bare Ru(0001), reaction Ru(tmm)(CO)3 → C7H5O3Ru* + H* (by C-H scission; Ru(tmm)(CO)3 = tricarbonyl(trimethylenemethane)ruthenium) at a full inhibitor layer of ethanol (bound by EtOH → C2H5O* + ½ H2; 5.7 per nm²), less one molecule per cell,, 1.57 nm² cell by rev-vdW-DF2//r2SCAN+rVV10 (remark: not checked against measurements; no path to this product was searched; the inhibitors move aside, over an unknown barrier) -> energy of the adsorbed products relative to the separated reactants -1.90 eV
NH₃* + Br* → NH₂* + HBr* step on the (111) surface of Mo by rev-vdW-DF2 (remark: not checked against measurements) -> energy of reaction with all species adsorbed separately 1.81 eV